First-principles data

fluorite-type barium dichloride
functional: DFT (LDA)
longitudinal speed of sound in a polycrystal: 3.927 km/s
transverse speed of sound in a polycrystal: 1.890 km/s
elastic Debye temperature: 202.7 K